Simulation summary

Compound  Symmetry  Functional  Remark  Result
ScZr5  Amm2  r2SCAN  -  mean Bader charge (Sc) 1.13 e; mean Bader charge (Zr) -0.22 e
LaMgPd  P-62m  r2SCAN  -  absorption of a small sphere in water (400 to 700 nm) 25 μm²/μm³; absorption of a small sphere in water (700 to 1350 nm) 5.6 μm²/μm³
MgZn3Ga  P21/m  r2SCAN  -  electrons per atom (filled shells, Zn 3d) 10; band centre from the Fermi level (filled shells, Zn 3d) -8.00 eV; electrons per atom (filled shells, Ga 4s) 1.6; band centre from the Fermi level (filled shells, Ga 4s) -6.92 eV; electrons per atom (filled shells, Ga 4p) 3.4; band centre from the Fermi level (filled shells, Ga 4p) -3.62 eV
RbNa2PuBr6  R3  r2SCAN+rVV10  -  electron density of states mass 22 m_e; effective density of conduction states at 300 K 2.6e+21 per cm³; distance to the next conduction band of its spin 0.01 eV; distance to the conduction bottom of the other spin 1.68 eV; hole density of states mass 22 m_e; effective density of valence states at 300 K 2.5e+21 per cm³
CaGa3  P63/mmc  r2SCAN  -  resistivity times mean free path along worst axis 15.0 ×10⁻¹⁶ Ω m²
Ag3Al2F9  R-3c  r2SCAN  -  volume 12.1 Å³/atom
LaScO3 (lanthanum scandium oxide)  P63/mmc  r2SCAN  -  electron density of states mass 4.2 m_e; effective density of conduction states at 300 K 2.2e+20 per cm³; distance to the next conduction band 0.00 eV; hole mass 2.3 m_e; hole density of states mass 9.3 m_e; effective density of valence states at 300 K 7.1e+20 per cm³
Sr2YReO6 double perovskite  -  r2SCAN  -  Curie Weiss temperature -8.0 K
In2CrZr2S6  C2/m  r2SCAN  -  volume 23.8 Å³/atom
bobjonesite (VO(SO4)·3H2O)  -  r2SCAN+U+rVV10  -  nearest neighbours (H–O) 0.97 Å; nearest neighbours (S–O) 1.46 Å; nearest neighbours (V–O) 1.58 Å
Mg6InGa  P4/mmm  r2SCAN  -  width of hyperbolic range 0.00 eV; mean interband ε2 from 800 to 2500 nm 42
MgIrSi2  Cmcm  r2SCAN  -  volume 15.3 Å³/atom
YTi3Bi4  Fmmm  r2SCAN  -  colour CIELAB (L*) 77; colour CIELAB (a*) 2; colour CIELAB (b*) 4; colour CIELAB (C*) 4
Ag2HgSnTe2S2  Fmm2  r2SCAN+rVV10  -  absorption of a small sphere in water (400 to 700 nm) 8.9 μm²/μm³; absorption of a small sphere in water (700 to 1350 nm) 2.8 μm²/μm³
VRhPd  I4mm  r2SCAN  -  net magnetic moment 0.00 μB/atom
V6Ru5Rh  C2/m  r2SCAN  -  plasma frequency 2.32 eV; rms Fermi velocity 2.26 ×10⁵ m/s; resistivity times mean free path 23.6 ×10⁻¹⁶ Ω m²; lowest plasma frequency 1.67 eV; highest plasma frequency 3.07 eV; resistivity times mean free path along best axis 13.3 ×10⁻¹⁶ Ω m²
KHgScF6  P-31c  r2SCAN  -  mean Bader charge (K) 0.92 e; mean Bader charge (Hg) 1.34 e; mean Bader charge (Sc) 2.24 e; mean Bader charge (F) -0.75 e
TiTaCo2  P4/mmm  r2SCAN  metallic, and in good metals electrons carry most of the heat  bulk over shear modulus 2.23; longitudinal sound speed 5.39 km/s; transverse sound speed 2.85 km/s; mean sound speed 3.19 km/s; Debye temperature 395 K; minimum lattice thermal conductivity 1.1 W/(m K)
HfMnZn4  F-43m  r2SCAN  -  mean Bader basin volume (Hf) 15.7 Å³; mean Bader basin volume (Mn) 15.1 Å³; mean Bader basin volume (Zn) 14.7 Å³
NaLiTl2Te2  Ibam  r2SCAN+rVV10  -  nearest neighbours (Li–Te) 2.87 Å; nearest neighbours (Na–Te) 3.08 Å; nearest neighbours (Tl–Te) 3.23 Å
Na3PaS4  P2/c  r2SCAN  -  mean electron effective mass 19.00 m_e
Rb2Ce(BO3)2  R-3m  r2SCAN + SOC  -  r2SCAN gap with the coupling 1.49 eV
Zr6FeGe2  P-62m  r2SCAN  metallic, and in good metals electrons carry most of the heat  bulk over shear modulus 2.07; longitudinal sound speed 5.15 km/s; transverse sound speed 2.79 km/s; mean sound speed 3.11 km/s; Debye temperature 342 K; minimum lattice thermal conductivity 0.81 W/(m K)
Ce5PrN6  C2/m  r2SCAN  -  electrons per atom (filled shells, Ce 5d) 1.6; band centre from the Fermi level (filled shells, Ce 5d) -2.79 eV; electrons per atom (filled shells, Ce 4f) 1.0; band centre from the Fermi level (filled shells, Ce 4f) -0.98 eV; electrons per atom (filled shells, Pr 5d) 1.6; band centre from the Fermi level (filled shells, Pr 5d) -2.49 eV